WTaAgO₆ (#146), calculated at 300 K
functional: r2SCAN
median phonon mean free path for heat conduction: 5.7 nm
median group velocity of heat-carrying phonons: 2.7 km/s
median phonon scattering time for heat-carrying modes: 2.4 ps

Al₂MgCa₄Si₃O₁₄ (#1)
functional: r2SCAN
maximum longitudinal piezoelectric stress coefficient: 0.31 C/m2
largest longitudinal piezoelectric charge coefficient: 3.4 pC/N
highest shear-mode piezoelectric charge coefficient: 9.3 pC/N
magnitude of the hydrostatic piezoelectric strain constant: 2.1 pC/N
maximum longitudinal g coefficient: 36.4 mV m/N
largest squared thickness coupling factor: 0.6 %

tetragonal perovskite TiBaO₃
functional: r2SCAN
ordinary refractive index: 2.386
refractive index nc (E ∥ c): 2.233
measured: refractive index = 2.4 (single crystal, at 633 nm, in the basal plane), refractive index = 2.36 (perovskite, along c, ferroelectric)

ZnMg₂O₃ (#9), calculated at 600 K
functional: r2SCAN
phonon frequency below which 50% of the heat is carried: 83 cm^-1
phonon frequency below which 90% of the heat is carried: 244 cm^-1

AgBSe₂ (#2), electrons as charge carriers
functional: r2SCAN + spin-orbit coupling
Seebeck coefficient S at T = 300 K and doping concentration 1e+18 cm⁻³: -411 μV/K
Seebeck coefficient S at T = 300 K and doping concentration 1e+19 cm⁻³: -221 μV/K
Seebeck coefficient S at T = 300 K and doping concentration 1e+20 cm⁻³: -82 μV/K
Seebeck coefficient S at T = 300 K and doping concentration 1e+21 cm⁻³: -21 μV/K

SrSi₆N₈ (#44)
functional: r2SCAN
frequency of the most intense Raman mode: 958 cm^-1
% of total integrated Raman intensity in the dominant peak: 13
Raman efficiency dS/dΩ of the most intense line: 21 ×10⁻⁹ per cm per sr
total Raman scattering efficiency: 160 ×10⁻⁹ per cm per sr
directionally averaged high-frequency permittivity: 4.29

VCrSc₂O₆ (#146)
functional: PBEsol+U
maximum longitudinal piezoelectric stress coefficient: 1.05 C/m2
largest longitudinal piezoelectric charge coefficient: 8.2 pC/N
highest shear-mode piezoelectric charge coefficient: 17.0 pC/N
magnitude of the hydrostatic piezoelectric strain constant: 2.7 pC/N
maximum longitudinal g coefficient: 47.8 mV m/N
largest squared thickness coupling factor: 2.8 %

RbAsO₂ (#57), electrons as charge carriers
functional: HSE06 + spin-orbit coupling
Seebeck coefficient S at T = 600 K and doping concentration 1e+18 cm⁻³: -788 μV/K
Seebeck coefficient S at T = 600 K and doping concentration 1e+19 cm⁻³: -590 μV/K
Seebeck coefficient S at T = 600 K and doping concentration 1e+20 cm⁻³: -392 μV/K
Seebeck coefficient S at T = 600 K and doping concentration 1e+21 cm⁻³: -195 μV/K

Y2HfN3 (P-3m1)
functional: PBEsol + spin-orbit coupling
r.m.s. band velocity at the Fermi level: 0.88 ×10⁶ m/s
ω_log: 36 meV
ħω̄_2: 45 meV
λ⟨ω²⟩: 720 meV²
phonon energy at which the cumulative electron-phonon coupling λ(ω) reaches half its total: 51 meV
ħω_max: 70 meV

ilmenite-type TiCdO₃
functional: r2SCAN
shortest Ti–O bond length: 1.88 angstrom
shortest Cd–O bond length: 2.22 angstrom

Zr₂SrBaO₆ (#65), electrons as charge carriers
functional: r2SCAN + spin-orbit coupling
Seebeck coefficient S at T = 600 K and doping concentration 1e+18 cm⁻³: -591 μV/K
Seebeck coefficient S at T = 600 K and doping concentration 1e+19 cm⁻³: -395 μV/K
Seebeck coefficient S at T = 600 K and doping concentration 1e+20 cm⁻³: -213 μV/K
Seebeck coefficient S at T = 600 K and doping concentration 1e+21 cm⁻³: -86 μV/K

CoCuSrF₆ (#5)
functional: r2SCAN+U and HSE06
electronic contribution to the dielectric constant: 2.17
ionic part of the relative permittivity: 4.55
real part of the refractive index: 1.47
birefringence Δn: 0.047
normal-incidence reflectance below the band gap: 0.037
electronic polarizability αe: 8.59 Å³ per formula unit

perovskite BiSrO₃
functional: r2SCAN
mean Sr on-site force constant: 102 N/m
mean Bi on-site force constant: 299 N/m
mean O on-site force constant: 114 N/m

IrInScO₆ (#163), calculated at 600 K
functional: r2SCAN
phonon frequency below which 50% of the heat is carried for a grain size of 100 nm: 71 cm^-1
phonon frequency below which 90% of the heat is carried for a grain size of 100 nm: 220 cm^-1

Sr2Ca2Bi2Se (I4/mmm)
functional: r2SCAN+rVV10 and r2SCAN
ν of the strongest IR band: 352 cm^-1
integrated intensity of the strongest infrared absorption band: 383 km/mol
infrared intensity sum: 1906 km/mol
max. polar LO freq.: 358 cm^-1

Zr3Pd3Sb4 (I-43d), at 600 K
functional: r2SCAN
cubic anharmonicity of the forces at classical thermal amplitudes as a percentage of the harmonic term: 26
four-phonon share of heat-carrying phonon scattering in per cent: 9
percentage contribution of tunneling to thermal conductivity: 20

GaPdHf (#190)
functional: r2SCAN
resistivity ρa at T = 300 K: 640 μΩ-cm
resistivity parallel to c at 300 K: 94 μΩ-cm

AlAgO₂ (#33)
functional: r2SCAN
remark: signs depend on the cell's orientation
d33 (SHG): -13.1 pm/V
d32 (SHG): 3.36 pm/V
d31 (SHG): 2.52 pm/V

SnBe₂GeAs₄ (#82)
functional: HSE06
electronic contribution to the dielectric constant: 10.8
real part of the refractive index: 3.29
birefringence Δn: 0.053
normal-incidence reflectance below the band gap: 0.285
electronic polarizability αe: 30.7 Å³ per formula unit

AlB2-type ZrB₂
functional: r2SCAN
free-carrier plasma frequency: 4.5 eV
r.m.s. band velocity at the Fermi level: 0.95 ×10⁶ m/s
electronic density of states N(EF) for both spin directions: 0.09 per eV per atom
electron-phonon interaction constant λel-ph: 0.13
λtr: 0.13
energy below which phonons contribute 50% of the transport coupling constant λtr: 35 meV

ZnCdTeSe (#9)
functional: r2SCAN+rVV10
root mean square displacement (RMSD) of Te along the crystallographic a axis at 298 K: 0.113 angstrom
rms displacement of Te along the b axis at 298 K: 0.116 angstrom
298 K rms displacement ⟨u_c²⟩^(1/2) of tellurium atoms: 0.119 angstrom
root mean square displacement (RMSD) of Se along the crystallographic a axis at 298 K: 0.113 angstrom
rms displacement of Se along the b axis at 298 K: 0.116 angstrom
298 K rms displacement ⟨u_c²⟩^(1/2) of selenium atoms: 0.109 angstrom

Al₂SrH₂ (#164), holes
functional: r2SCAN + spin-orbit coupling
remark: The undoped crystal's own electrons and holes change the coefficient by 10 μV/K or more up to 10²⁰ per cm³ at 300 K, up to 10²⁰ at 600 K and up to 10²⁰ at 900 K, and the second set's often at heavier doping and lower temperature too. Those values, of which some even have their sign reversed, hang on the overlap, and on giving electrons and holes the same relaxation time. r2SCAN can close a real gap. HSE06 gives these bands no gap
Seebeck coefficient S at T = 600 K and doping concentration 1e+18 cm⁻³: -28 μV/K
Seebeck coefficient S at T = 600 K and doping concentration 1e+19 cm⁻³: -27 μV/K
Seebeck coefficient S at T = 600 K and doping concentration 1e+20 cm⁻³: -18 μV/K
Seebeck coefficient S at T = 600 K and doping concentration 1e+21 cm⁻³: 35 μV/K

AuNi₃YB (#191)
functional: r2SCAN
remark: without LO-TO splitting
top zone-centre optical mode: 638 cm^-1

PbIF (P4/nmm), electrons
functional: HSE06 + spin-orbit coupling
Seebeck coefficient S at T = 300 K and doping concentration 1e+18 cm⁻³: -383 μV/K
Seebeck coefficient S at T = 300 K and doping concentration 1e+19 cm⁻³: -194 μV/K
Seebeck coefficient S at T = 300 K and doping concentration 1e+20 cm⁻³: -60 μV/K